Formula & Space group & Case & Theory & Remark & Result \\
\hline
NbWMo2S8 & Pmm2 & neutral Vac_S (site 4 of 4), 24-atom cell & PBE+D3(BJ) & - & density of states within about 0.4 eV of the Fermi energy 0.237 states/eV per atom \\
Al3P2As (100) & I-4m2 & 7.9 Å film & r2SCAN+D3(BJ) & doubtful: it includes the strain energy of another functional's geometry & surface energy 1.10 J/m^2 \\
Hf2GeSiO8 & I-4 & - & DFT-r2SCAN & - & calculated largest spacing between adjacent energy levels near the Fermi level 5.030 eV; calculated HOMO-LUMO gap 5.030 eV \\
Al2InNP2 & Pm & - & DFT-PBEsol & - & energy of mixing ΔE_mix (reference states: In3NP2 and Al3NP2, both in space group Pm) 24.44 meV/atom \\
Cu2As & P4/nmm & (100) surface, 7.5 Å film & MACE-MPA-0 (machine-learned potential) & - & surface energy 0.72 J/m^2 \\
SnO2 & P3221 & (0001) surface, 6.3 Å film & SevenNet-0 (machine-learned potential) & - & surface energy 0.70 J/m^2 \\
ordered Ta0.5Nb0.5N (100) & Imm2 & 4.4 Å film & DFT-PBE & - & average nearest-neighbor distance 2.109 Å; vertical distance between the film's topmost and bottommost nuclei 2.822 Å; shortest nearest-neighbor distance 2.049 Å \\
nickeline (NiAs) & - & (10-10) surface plane, 6.2 Å film & DFT-r2SCAN & - & average nearest-neighbor distance 2.353 Å; vertical distance between the film's topmost and bottommost nuclei 4.950 Å; shortest nearest-neighbor distance 2.333 Å \\
PtPdGeSi & Pmc21 & - & DFT-r2SCAN & - & density of states within about 0.4 eV of the Fermi energy 0.267 states/eV per atom \\
HfZrPtS6 & - & two-dimensional (2D) nanosheet & DFT (LDA) & - & ionisation energy 6.36 eV \\
PtSeTe & P3m1 & Br_Se, 1 in 9 & DFT-PBE & doubtful: it relaxed to a cell whose proportions differ from the given one's by over 8% & substitution energy E_sub 0.28 eV \\
ordered Cd0.75Hg0.25Te (010) & Cm & 11.5 Å film & DFT-PBEsol & - & electron affinity (EA) 4.07 eV \\